Relaxed structures from a DFT study of an O vacancy near the interface of HfO2/SiO2 on Si(001)

They can include metastable forms and reference structures, such as a clean host or a free molecule. Learned potentials proposed many of the starting structures, and made any amorphous part.

A periodic cell (H4Hf33O129Si122, charge +2), relaxed in HSE06:
288
Lattice="10.8885 0 0 0 10.8885 0 1.0762 -0.3654 37.9438" pbc="T T T"
Si 1.61 1.717 0.07
O 8.428 8.142 0.198
Si 9.552 9.318 0.223
Si 2.141 7.136 0.337
Si 4.248 9.46 0.384
Si 7.771 1.914 0.484
Si 7.278 7.046 0.514
Si 9.367 3.738 0.567
Si 4.667 4.263 0.772
Si 2.919 0.162 1.471
Si 0.375 8.231 1.497
Si 8.639 0.1 1.661
Si 0.341 2.868 1.683
Si 5.985 2.738 1.824
Si 8.432 5.473 1.799
Si 3.131 5.629 1.823
Si 5.756 8.306 1.759
Si 1.669 9.638 2.93
Si 4.344 1.419 2.951
Si 9.919 6.891 2.968
Si 7.181 9.681 3.024
Si 9.995 1.403 3.077
Si 1.701 4.197 3.064
Si 7.156 4.191 3.25
Si 4.504 6.942 3.193
Si 8.543 8.261 4.343
Si 0.4 0.042 4.433
Si 5.753 0.098 4.359
Si 3.071 2.81 4.375
Si 8.581 2.765 4.434
Si 0.343 5.566 4.402
Si 3.031 8.318 4.378
Si 5.789 5.545 4.552
Si 7.13 1.445 5.733
Si 1.696 6.93 5.743
Si 1.736 1.439 5.768
Si 4.387 4.156 5.796
Si 9.901 4.17 5.779
Si 7.205 6.928 5.793
Si 4.416 9.632 5.762
Si 9.875 9.595 5.753
Si 3.077 0.096 7.148
Si 8.486 0.069 7.077
Si 0.359 2.796 7.125
Si 5.78 2.799 7.107
Si 8.527 5.523 7.142
Si 3.031 5.553 7.104
Si 0.328 8.238 7.123
Si 5.788 8.264 7.12
Si 9.833 1.432 8.448
Si 4.446 1.454 8.496
Si 1.695 4.191 8.469
Si 7.122 4.157 8.471
Si 4.413 6.881 8.469
Si 9.871 6.887 8.507
Si 1.69 9.596 8.472
Si 7.155 9.62 8.474
Si 11.164 0.038 9.797
Si 5.811 0.085 9.836
Si 8.456 2.772 9.823
Si 3.08 2.854 9.806
Si 0.326 5.51 9.849
Si 5.761 5.51 9.834
Si 3.061 8.244 9.833
Si 8.481 8.242 9.845
Si 1.672 1.447 11.028
Si 4.427 4.167 11.247
Si 9.789 4.157 11.155
Si 1.69 6.88 11.189
Si 7.099 6.883 11.19
Si 4.469 9.597 11.168
Si 9.81 9.596 11.238
Si 7.131 1.418 11.257
Si 3.077 0.152 12.355
Si 11.151 2.712 12.378
Si 8.445 5.528 12.542
Si 11.201 8.22 12.547
Si 5.774 2.78 12.627
Si 3.06 5.566 12.573
Si 5.78 8.23 12.605
Si 8.419 0.009 12.662
Si 1.605 4.096 13.662
Si 1.774 9.659 13.675
Si 4.368 1.37 13.907
Si 9.874 1.381 13.872
Si 9.82 6.876 13.924
Si 7.114 4.177 13.976
Si 4.35 6.958 14.016
Si 7.088 9.532 14.13
Si 2.68 2.562 15.016
Si 11.015 5.221 15.045
Si 0.64 0.219 15.081
Si 8.807 3.013 15.145
Si 3.362 8.812 15.16
Si 5.172 10.445 15.203
Si 5.941 5.79 15.281
Si 8.306 7.896 15.454
O 1.644 1.416 15.555
O 9.923 4.119 15.642
O 7.125 6.812 15.733
H 0.906 5.829 16.145
O 3.046 3.417 16.348
O 11.24 10.241 16.448
O 8.216 2.233 16.455
H 5.444 -0.024 16.608
O 2.539 8.657 16.605
O 5.234 5.367 16.687
O 8.932 8.139 16.965
Si 1.318 9.362 17.426
Si 2.586 3.441 17.893
O 6.463 3.446 17.932
Si 7.896 2.692 17.968
O 10.045 5.951 17.993
O 1.075 4.041 18.071
Si 5.349 4.604 18.091
Si 9.829 7.542 18.186
O 11.274 8.264 18.157
O 2.644 1.941 18.461
O 9.221 3.508 18.463
O 3.84 4.229 18.584
Si 10.497 4.524 18.624
O 1.975 10.288 18.574
O 7.602 1.429 18.912
O 5.973 5.512 19.284
Si 2.041 0.787 19.383
O 9.111 7.788 19.656
O 11.428 1.277 19.805
O 6.706 10.047 19.966
Si 7.574 0.518 20.229
O 10.677 4.727 20.212
O 9.152 0.217 20.545
O 2.929 0.594 20.715
Si 6.324 5.131 20.814
Si 10.448 1.017 21.036
O 7.766 4.503 21.162
Hf 5.964 8.751 21.239
Si 9.183 7.973 21.262
O 5.197 4.116 21.427
O 6.286 6.601 21.517
O 7.04 1.227 21.578
O 3.19 5.747 21.702
Hf 9.679 4.443 21.812
O 10.253 8.978 21.793
O 10.052 2.381 21.908
O 4.13 8.209 21.948
O 7.782 8.475 22.02
O 2.727 3.144 22.093
O 9.302 6.545 22.09
Si 3.797 4.327 22.171
O 1.532 7.725 22.175
O 11.258 0.32 22.272
Si 2.981 7.174 22.405
O 5.438 10.188 22.533
Hf 2.976 1.046 22.606
O 11.219 4.787 23.177
Hf 0.707 9.248 23.175
Hf 7.507 6.57 23.305
O 2.623 9.994 23.31
Hf 6.505 0.834 23.435
O 4.729 1.817 23.481
O 1.593 1.837 23.808
O 3.782 4.497 23.849
O 6.405 4.942 23.847
Hf 10.427 1.565 23.931
O 8.37 1.952 24.02
O 8.797 4.832 23.966
O 3.298 7.157 24.08
O 5.833 7.534 24.089
Hf 4.441 9.177 24.132
Hf 1.772 3.835 24.229
Hf 10.37 6.036 24.709
O 11.434 7.832 24.706
O 10.616 10.627 24.698
O 8.664 7.388 24.776
O 6.286 10.097 24.797
Hf 7.453 3.568 25.029
Hf 4.967 5.86 24.994
O 3.818 0.205 25.21
O 10.94 3.018 25.305
O 6.453 1.647 25.46
O 1.3 5.469 25.489
Hf 4.418 2.178 25.597
O 5.522 3.958 25.945
O 2.635 3.035 25.97
Hf 2.13 7.272 26.054
O 3.681 8.708 26.067
O 6.627 6.234 26.348
O 8.668 9.666 26.454
O 3.706 5.939 26.556
O 9.716 5.941 26.596
Hf 6.94 10.556 26.613
O 1.43 0.729 26.818
Hf 8.275 7.502 26.764
Hf 10.556 10.403 26.759
O 1.263 9.077 26.924
O 7.87 3.7 26.976
Hf 2.992 10.422 26.956
O 9.893 1.401 27.101
Hf 0.919 2.666 27.231
O 4.424 1.117 27.415
O 6.505 8.815 27.5
Hf 6.403 4.924 27.882
O 7.197 1.055 28.081
O 1.912 6.866 28.127
O 9.926 7.847 28.054
O 10.321 3.842 28.217
Hf 8.78 2.439 28.35
O 2.166 3.738 28.471
O 4.824 3.719 28.497
Hf 3.326 5.4 28.558
O 7.972 6.057 28.574
Hf 9.915 5.798 28.741
O 10.555 10.289 28.842
O 5.147 6.42 28.863
Hf 5.472 1.791 28.991
Hf 11.645 8.47 29.005
O 2.663 9.767 28.971
Hf 5.705 8.354 29.324
O 1.029 1.75 29.393
O 7.073 3.232 29.545
O 5.29 10.479 29.489
O 11.029 6.86 30.135
O 9.301 1.923 30.23
O 3.959 1.591 30.316
O 7.323 8.226 30.302
Hf 2.368 2.893 30.371
O 2.992 4.946 30.501
Hf 10.806 0.449 30.559
Hf 3.583 10.392 30.577
O 9.442 4.671 30.741
O 4.432 8.55 30.917
O 11.606 9.332 30.913
Hf 7.925 3.243 31.374
O 0.945 3.67 31.65
O 1.828 0.812 31.663
Si 7.6 8.335 31.887
Si 10.479 4.482 31.956
Hf 11.04 7.814 32.132
O 9.617 0.139 32.184
O 7.37 1.586 32.248
O 6.857 4.714 32.197
O 2.328 7.227 32.201
O 9.058 7.797 32.179
O 7.258 9.84 32.347
O 3.353 3.389 32.512
Hf 2.387 5.22 32.49
O 6.41 7.462 32.645
O 11.119 5.77 32.661
O 3.122 9.812 32.661
Si 8.131 0.246 32.788
Hf 3.999 7.926 32.934
O 9.554 3.555 32.988
O 4.609 5.923 33.032
Si 2.378 0.281 33.134
Si 6.247 5.865 33.127
O 3.697 1.107 33.601
Si 3.513 2.683 33.936
O 11.128 8.636 33.918
O 1.258 0.38 34.281
O 8.044 0.227 34.426
O 2.343 5.332 34.435
O 7.068 5.888 34.539
Si 9.457 3.39 34.659
O 2.178 2.743 34.849
O 4.727 3.214 34.841
O 3.339 7.732 34.801
O 8.021 2.755 34.972
O 10.583 2.358 35.181
O 9.444 4.876 35.248
Si 1.138 1.621 35.341
O 9.215 7.455 35.26
Si 10.707 8.135 35.38
Si 8.374 6.096 35.494
Si 2.414 6.555 35.468
Si 7.667 1.284 35.573
O 11.798 7.035 35.842
O 6.106 1.347 36.012
Si 5.127 2.604 36.276
O 10.766 9.283 36.557
O 1.55 1.08 36.82
O 8.507 1.011 36.912
O 2.958 5.981 36.89
O 7.835 6.071 37.024
O 5.833 3.813 37.107
H 6.015 9.615 37.119
O 3.904 2.151 37.235
H 10.845 3.849 37.168
O 4.263 7.94 37.854

A periodic cell (H4Hf33O129Si122, charge +1, net moment 1 μB), relaxed in HSE06:
288
Lattice="10.8885 0 0 0 10.8885 0 1.0762 -0.3654 37.9438" pbc="T T T"
O 2.842 2.723 0.192
O 8.313 8.118 0.193
Si 9.45 9.276 0.277
Si 3.999 3.86 0.408
Si 1.989 7.064 0.401
Si 4.087 9.397 0.443
Si 1.58 1.725 0.462
Si 7.194 6.98 0.493
Si 7.493 1.806 0.569
Si 9.157 3.579 0.631
Si 2.813 0.051 1.647
Si 0.224 8.155 1.56
Si 8.458 0.023 1.715
Si 5.663 2.768 1.693
Si 5.621 8.194 1.746
Si 8.287 5.393 1.806
Si 2.984 5.481 1.776
Si 0.079 2.769 1.873
Si 4.254 1.373 3.007
Si 9.765 6.799 3.006
Si 1.511 9.533 3.018
Si 1.525 4.162 3.103
Si 4.331 6.816 3.149
Si 7.015 9.574 3.052
Si 9.758 1.295 3.2
Si 6.915 4.108 3.174
Si 5.615 0.023 4.397
Si 2.909 2.744 4.39
Si 8.335 2.711 4.448
Si 2.899 8.198 4.4
Si 8.387 8.172 4.373
Si 0.184 5.498 4.46
Si 5.629 5.47 4.545
Si 0.235 10.842 4.5
Si 1.587 1.376 5.794
Si 6.965 1.367 5.785
Si 4.233 4.086 5.809
Si 9.712 4.095 5.787
Si 7.043 6.842 5.808
Si 1.552 6.851 5.787
Si 4.269 9.547 5.776
Si 9.717 9.502 5.799
Si 8.347 0.004 7.112
Si 5.62 2.734 7.137
Si 11.087 2.734 7.134
Si 2.894 5.479 7.135
Si 5.647 8.194 7.14
Si 2.934 0.025 7.162
Si 8.374 5.456 7.167
Si 11.079 8.166 7.163
Si 4.3 1.385 8.522
Si 9.701 1.367 8.473
Si 1.548 4.121 8.488
Si 6.981 4.088 8.495
Si 4.279 6.814 8.49
Si 9.73 6.814 8.534
Si 1.555 9.534 8.497
Si 7.014 9.553 8.499
Si 11.041 -0.015 9.822
Si 8.332 2.714 9.844
Si 2.942 2.793 9.828
Si 5.681 0.03 9.861
Si 5.633 5.451 9.854
Si 11.087 5.451 9.876
Si 2.938 8.188 9.851
Si 8.355 8.186 9.868
Si 1.55 1.387 11.057
Si 9.671 4.093 11.18
Si 1.572 6.829 11.209
Si 6.975 6.826 11.207
Si 4.344 9.54 11.189
Si 7.013 1.364 11.277
Si 4.303 4.111 11.262
Si 9.692 9.544 11.256
Si 2.959 0.096 12.383
Si 11.046 2.662 12.409
Si 5.663 2.735 12.641
Si 2.954 5.523 12.59
Si 8.331 5.477 12.552
Si 5.671 8.186 12.62
Si 11.097 8.183 12.564
Si 8.316 -0.033 12.683
Si 1.514 4.048 13.683
Si 1.662 9.616 13.722
Si 4.268 1.318 13.914
Si 9.776 1.333 13.905
Si 9.719 6.828 13.918
Si 7.007 4.133 13.993
Si 4.248 6.919 14.034
Si 6.991 9.487 14.141
Si 2.608 2.526 15.035
Si 10.923 5.189 15.043
Si 0.554 0.197 15.133
Si 8.718 2.984 15.15
Si 3.273 8.776 15.188
Si 5.082 10.403 15.216
Si 5.854 5.767 15.29
Si 8.227 7.855 15.45
O 1.556 1.403 15.589
O 9.829 4.095 15.652
O 7.049 6.774 15.754
H 0.819 5.807 16.134
O 3.033 3.36 16.368
O 8.15 2.218 16.48
O 11.191 10.252 16.531
H 5.351 -0.06 16.62
O 5.143 5.376 16.704
O 2.482 8.65 16.656
O 8.89 8.104 16.95
Si 1.277 9.363 17.489
Si 2.576 3.406 17.911
Si 7.862 2.715 17.982
O 6.454 3.51 17.95
O 10.025 5.932 17.989
O 1.059 4.002 18.062
Si 5.308 4.633 18.111
Si 9.784 7.522 18.175
O 11.22 8.26 18.201
O 2.657 1.916 18.509
O 9.212 3.49 18.476
O 3.812 4.217 18.611
Si 10.49 4.508 18.615
O 1.956 10.266 18.651
O 7.523 1.467 18.928
O 5.932 5.566 19.289
Si 2.054 0.775 19.449
O 9.037 7.76 19.634
O 11.448 1.287 19.854
O 6.695 10.067 19.963
Si 7.563 0.538 20.224
O 10.701 4.733 20.197
O 9.147 0.238 20.477
O 2.932 0.606 20.795
Si 6.365 5.177 20.795
Si 10.416 1.032 21.038
O 7.809 4.539 21.108
Si 9.2 7.984 21.227
Hf 6.003 8.783 21.259
O 5.264 4.15 21.432
O 6.351 6.643 21.511
O 7.082 1.228 21.599
O 3.246 5.771 21.682
O 10.33 8.957 21.672
Hf 9.709 4.462 21.799
O 10.045 2.408 21.896
O 4.164 8.238 21.921
O 7.836 8.532 22.033
O 2.813 3.167 22.141
O 9.325 6.569 22.077
Si 3.87 4.366 22.178
O 1.564 7.726 22.159
O 11.123 0.302 22.309
Si 3.019 7.198 22.381
O 5.437 10.25 22.541
Hf 3.104 1.049 22.688
O 11.267 4.809 23.146
Hf 0.713 9.258 23.135
Hf 7.569 6.612 23.309
O 2.619 9.987 23.28
Hf 6.575 0.861 23.467
O 4.855 1.918 23.502
O 1.612 1.833 23.74
O 3.843 4.569 23.846
O 6.471 4.984 23.84
Hf 10.456 1.565 23.928
O 8.416 1.988 24.014
O 8.854 4.862 23.964
O 3.348 7.203 24.054
O 5.883 7.583 24.066
Hf 4.464 9.198 24.104
Hf 1.83 3.842 24.173
Hf 10.431 6.048 24.702
O 11.468 7.853 24.674
O 10.66 10.64 24.726
O 8.725 7.427 24.774
O 6.281 10.14 24.828
Hf 7.513 3.607 25.035
Hf 5.033 5.906 24.98
O 3.78 0.306 25.098
O 11.008 3.059 25.27
O 1.375 5.499 25.447
O 6.542 1.683 25.481
Hf 4.511 2.223 25.603
O 2.706 3.039 25.905
O 5.585 4.008 25.942
Hf 2.167 7.324 26.006
O 3.725 8.774 26.023
O 6.709 6.264 26.343
O 3.762 6.03 26.512
O 8.687 9.731 26.465
O 9.801 5.994 26.596
Hf 6.937 10.597 26.656
O 1.482 0.782 26.828
Hf 8.343 7.557 26.764
Hf 10.586 10.443 26.781
O 1.315 9.136 26.887
Hf 3.041 10.476 26.903
O 7.945 3.73 26.976
O 9.966 1.458 27.084
Hf 0.973 2.721 27.18
O 4.621 1.04 27.348
O 6.56 8.828 27.52
Hf 6.497 4.964 27.893
O 9.998 7.928 28.029
O 7.312 1.088 28.1
O 1.942 6.916 28.068
O 10.401 3.904 28.208
Hf 8.879 2.482 28.372
O 2.266 3.802 28.355
O 4.918 3.729 28.492
Hf 3.383 5.493 28.499
O 8.067 6.097 28.577
Hf 10.015 5.867 28.739
O 5.227 6.445 28.836
O 2.778 9.787 28.901
O 10.648 10.351 28.877
Hf 5.585 1.832 28.99
Hf 0.848 8.537 28.997
O 1.077 1.838 29.381
Hf 5.787 8.373 29.358
O 5.412 10.51 29.543
O 7.197 3.275 29.555
O 3.956 1.6 30.121
O 11.101 6.962 30.122
O 9.397 1.951 30.248
Hf 2.455 3.005 30.254
O 7.399 8.206 30.33
O 2.928 5.144 30.39
Hf 3.657 10.405 30.543
Hf 10.955 0.515 30.596
O 9.617 4.686 30.772
O 4.47 8.55 30.9
O 0.917 9.399 30.912
Hf 8.073 3.312 31.39
O 2.037 0.887 31.639
O 1.135 3.703 31.685
Si 7.733 8.397 31.899
Si 10.664 4.516 31.989
O 3.599 3.478 32.1
O 7.021 4.874 32.072
O 9.811 0.214 32.245
O 9.199 7.864 32.162
Hf 11.188 7.893 32.164
O 2.443 7.291 32.275
O 7.445 9.937 32.266
O 7.591 1.686 32.371
Hf 2.588 5.263 32.487
O 11.297 5.839 32.631
Si 4.89 2.732 32.702
O 6.541 7.574 32.719
O 3.342 9.93 32.72
Si 8.313 0.296 32.838
O 4.739 5.997 32.944
Hf 4.105 8.014 32.996
Si 2.826 0.547 33.05
O 4.308 1.25 33.058
O 9.801 3.594 33.058
Si 6.388 5.936 33.094
O 11.174 8.767 33.933
O 5.392 3.503 34.044
O 1.949 0.81 34.342
O 2.467 5.258 34.433
O 8.123 0.199 34.453
O 7.227 5.854 34.479
Si 9.984 3.454 34.749
O 3.457 7.657 34.828
O 11.484 2.873 35.104
O 8.729 2.568 35.191
O 9.275 7.484 35.233
O 9.657 4.939 35.263
O 3.442 2.6 35.424
Si 10.758 8.179 35.374
Si 1.939 1.96 35.504
Si 5.058 2.882 35.529
Si 8.504 6.084 35.476
Si 2.467 6.503 35.464
Si 7.754 1.316 35.562
O 6.15 1.654 35.59
O 11.851 7.042 35.706
O 10.792 9.242 36.621
O 5.402 3.867 36.764
O 1.848 1.248 36.948
O 2.86 5.926 36.923
O 8.175 0.832 37.026
O 7.873 6.011 36.961
H 10.692 3.624 37.23
H 5.802 9.607 37.171
O 4.08 7.901 37.912

A periodic cell (H4Hf33O129Si122), relaxed in HSE06:
288
Lattice="10.8885 0 0 0 10.8885 0 1.0762 -0.3654 37.9438" pbc="T T T"
O 2.857 2.728 0.153
O 8.321 8.109 0.212
Si 4.035 3.851 0.267
Si 9.461 9.264 0.263
Si 1.598 1.729 0.403
Si 2.006 7.054 0.376
Si 4.105 9.39 0.421
Si 7.204 6.968 0.498
Si 7.504 1.798 0.56
Si 9.174 3.572 0.609
Si 0.243 8.149 1.541
Si 2.828 0.055 1.61
Si 5.671 2.783 1.645
Si 8.479 0.018 1.702
Si 3.032 5.459 1.706
Si 5.634 8.192 1.739
Si 0.102 2.758 1.839
Si 8.308 5.382 1.799
Si 4.271 1.38 2.969
Si 9.786 6.794 2.991
Si 1.529 9.534 2.992
Si 7.034 9.572 3.038
Si 1.561 4.157 3.054
Si 4.341 6.799 3.119
Si 9.781 1.292 3.179
Si 6.923 4.101 3.152
Si 5.629 0.028 4.371
Si 2.927 2.741 4.363
Si 8.349 2.705 4.425
Si 0.216 5.487 4.427
Si 2.913 8.189 4.373
Si 8.404 8.166 4.358
Si 5.643 5.466 4.526
Si 0.254 10.837 4.482
Si 4.285 9.543 5.749
Si 1.605 1.374 5.774
Si 6.981 1.363 5.768
Si 4.248 4.081 5.79
Si 9.733 4.091 5.759
Si 1.568 6.845 5.768
Si 7.058 6.837 5.792
Si 9.734 9.498 5.783
Si 2.95 0.019 7.143
Si 8.361 -0.002 7.099
Si 0.213 2.729 7.116
Si 5.636 2.73 7.122
Si 8.393 5.45 7.147
Si 2.909 5.474 7.12
Si 0.205 8.159 7.148
Si 5.661 8.192 7.122
Si 4.313 1.38 8.508
Si 9.715 1.363 8.46
Si 1.56 4.117 8.475
Si 6.998 4.083 8.48
Si 4.293 6.811 8.476
Si 9.744 6.808 8.521
Si 1.57 9.53 8.482
Si 7.027 9.548 8.488
Si 11.055 -0.02 9.81
Si 8.346 2.709 9.834
Si 2.954 2.787 9.818
Si 5.647 5.447 9.842
Si 2.951 8.183 9.84
Si 5.693 0.026 9.852
Si 11.098 5.444 9.868
Si 8.367 8.178 9.859
Si 1.56 1.381 11.052
Si 9.683 4.087 11.177
Si 1.585 6.823 11.2
Si 6.987 6.818 11.202
Si 4.354 9.537 11.182
Si 9.705 9.539 11.247
Si 7.026 1.36 11.27
Si 4.315 4.108 11.253
Si 2.967 0.091 12.381
Si 11.059 2.656 12.411
Si 5.675 2.732 12.637
Si 2.967 5.52 12.586
Si 8.338 5.466 12.554
Si 5.681 8.182 12.615
Si 11.108 8.176 12.558
Si 8.329 -0.039 12.676
Si 1.528 4.044 13.684
Si 1.67 9.61 13.723
Si 4.277 1.316 13.911
Si 9.783 1.326 13.906
Si 9.73 6.821 13.912
Si 7.012 4.126 14.004
Si 4.256 6.92 14.033
Si 7.004 9.48 14.135
Si 2.619 2.523 15.044
Si 10.932 5.182 15.043
Si 0.56 0.189 15.138
Si 8.722 2.971 15.164
Si 3.281 8.779 15.196
Si 5.095 10.401 15.211
Si 5.856 5.768 15.297
Si 8.243 7.85 15.45
O 1.564 1.397 15.577
O 9.836 4.087 15.641
O 7.062 6.77 15.745
H 0.825 5.801 16.135
O 3.035 3.341 16.386
O 8.17 2.203 16.496
O 11.207 10.257 16.54
H 5.37 -0.06 16.612
O 5.133 5.402 16.71
O 2.497 8.667 16.666
O 8.909 8.1 16.941
Si 1.291 9.375 17.511
Si 2.58 3.399 17.935
O 6.469 3.539 17.901
Si 7.863 2.724 17.994
O 10.04 5.935 17.99
O 1.065 4.004 18.073
Si 5.315 4.647 18.115
Si 9.794 7.524 18.184
O 11.23 8.264 18.201
O 2.657 1.916 18.547
O 9.219 3.496 18.474
O 3.823 4.216 18.611
Si 10.497 4.513 18.638
O 1.967 10.276 18.673
O 7.482 1.505 18.958
O 5.942 5.567 19.293
Si 2.06 0.776 19.501
O 9.032 7.768 19.626
O 11.446 1.277 19.882
O 6.667 10.09 19.978
O 10.702 4.742 20.213
Si 7.537 0.559 20.25
O 9.128 0.262 20.459
O 2.929 0.613 20.847
Si 6.374 5.196 20.81
Si 10.394 1.041 21.056
O 7.814 4.545 21.101
Si 9.198 7.998 21.226
Hf 5.995 8.812 21.3
O 5.267 4.176 21.446
O 6.365 6.669 21.509
O 7.072 1.229 21.635
O 10.351 8.959 21.636
O 3.243 5.785 21.68
Hf 9.708 4.474 21.829
O 10.034 2.424 21.898
O 4.152 8.251 21.89
O 7.848 8.563 22.038
O 9.314 6.584 22.071
O 2.84 3.173 22.174
Si 3.876 4.392 22.202
O 1.558 7.731 22.163
O 11.059 0.297 22.334
Si 3.017 7.214 22.383
O 5.418 10.276 22.579
Hf 3.129 1.059 22.758
Hf 0.7 9.26 23.141
O 11.271 4.816 23.158
Hf 7.573 6.643 23.328
O 2.601 9.988 23.29
Hf 6.579 0.872 23.522
O 4.878 1.946 23.57
O 1.59 1.837 23.729
O 6.47 5.018 23.846
O 3.836 4.618 23.857
Hf 10.44 1.566 23.953
O 8.409 2.009 24.015
O 8.852 4.88 23.958
O 3.348 7.235 24.054
O 5.879 7.619 24.058
Hf 4.447 9.219 24.138
Hf 1.839 3.846 24.19
Hf 10.423 6.052 24.732
O 11.458 7.853 24.673
O 10.642 10.638 24.741
O 8.72 7.449 24.79
O 6.239 10.171 24.885
Hf 7.504 3.626 25.046
Hf 5.036 5.933 24.998
O 3.733 0.334 25.095
O 11.005 3.071 25.274
O 6.57 1.7 25.522
O 1.372 5.504 25.46
Hf 4.532 2.203 25.7
O 2.715 3.023 25.9
O 5.58 4.023 25.948
Hf 2.156 7.335 26.018
O 3.713 8.788 26.039
O 6.694 6.278 26.349
O 3.751 6.044 26.515
O 8.628 9.768 26.518
O 9.782 6.005 26.609
Hf 6.852 -0.246 26.744
Hf 8.312 7.586 26.79
Hf 10.543 10.445 26.801
O 1.468 0.783 26.856
O 1.291 9.138 26.89
Hf 3.026 10.48 26.936
O 7.961 3.754 26.962
O 9.938 1.468 27.078
Hf 0.946 2.72 27.185
O 4.704 0.934 27.364
O 6.52 8.835 27.567
Hf 6.496 4.944 27.909
O 9.974 7.939 28.034
O 1.936 6.92 28.069
O 7.286 1.133 28.167
O 10.388 3.921 28.209
O 2.253 3.802 28.324
Hf 8.88 2.498 28.412
O 4.911 3.701 28.496
Hf 3.368 5.492 28.504
O 8.031 6.148 28.569
Hf 9.97 5.864 28.757
O 5.213 6.421 28.854
O 2.787 9.748 28.902
O 10.635 10.342 28.879
Hf 0.834 8.527 28.996
Hf 5.607 1.876 29.163
O 0.958 1.874 29.358
Hf 5.775 8.351 29.401
O 7.234 3.376 29.496
O 5.439 10.514 29.655
O 3.778 1.539 29.914
O 11.072 6.944 30.117
Hf 2.388 2.992 30.219
O 9.307 1.891 30.282
O 2.858 5.147 30.374
O 7.38 8.183 30.382
Hf 3.648 10.402 30.55
Hf 10.921 0.501 30.6
O 9.557 4.644 30.758
O 4.431 8.509 30.906
O 0.891 9.364 30.903
Hf 7.929 3.265 31.433
O 1.988 0.863 31.592
O 1.088 3.664 31.686
Si 7.723 8.377 31.948
O 3.586 3.424 32.011
Si 10.609 4.483 31.97
O 7.067 4.945 32.085
O 9.181 7.816 32.202
Hf 11.173 7.849 32.153
O 9.871 0.135 32.279
O 2.412 7.225 32.272
O 7.48 9.923 32.312
Si 5.008 2.654 32.362
O 7.72 1.664 32.54
Hf 2.576 5.182 32.477
O 11.264 5.8 32.612
O 3.266 9.887 32.713
O 4.32 1.178 32.805
O 6.511 7.585 32.776
Si 8.39 0.244 32.903
Si 2.824 0.543 32.982
O 4.723 5.97 32.956
Hf 4.055 7.984 32.979
O 9.769 3.582 33.071
Si 6.369 5.939 33.117
O 5.431 3.361 33.833
O 11.175 8.711 33.937
O 1.966 0.821 34.285
O 2.436 5.225 34.431
O 8.238 0.096 34.524
O 7.183 5.835 34.523
Si 9.986 3.436 34.736
O 3.415 7.638 34.83
O 11.504 2.881 35.085
O 8.778 2.514 35.234
O 3.483 2.567 35.337
Si 5.108 2.825 35.337
O 9.631 4.908 35.284
O 9.254 7.457 35.257
Si 1.968 1.968 35.438
Si 2.442 6.474 35.45
Si 10.745 8.139 35.371
Si 7.79 1.26 35.549
O 6.187 1.589 35.498
Si 8.482 6.054 35.485
O 11.825 6.997 35.741
O 5.435 3.798 36.615
O 10.79 9.22 36.612
O 1.876 1.259 36.894
O 2.865 5.907 36.912
O 8.14 0.807 37.049
O 7.866 5.989 36.984
H 10.72 3.631 37.22
H 5.83 9.592 37.154
O 4.095 7.896 37.898
